Simulation summary

According to r2SCAN, interstitial N next to a vacancy of Si in ZrSi2 (Cmcm) (vacancy on the 4c Si site whose nearest neighbor is Si at 2.39 Å, in a hole beside the vacant site) (remark: not checked against measurements) has a formation energy relative to that of off-center N on Si's site, at the 4c Si site whose nearest neighbor is Si at 2.39 Å of -0.17 eV, a ΔEf relative to the most stable N site (Zr-rich limit set by E_f = 0 for a native defect) of 0.00 eV, a ΔEf relative to the most stable N site (Si-rich limit set by E_f = 0 for a native defect) of 2.16 eV and a defect formation energy relative to the lowest-energy N site, with chemical potentials halfway between their extremes of 0.00 eV.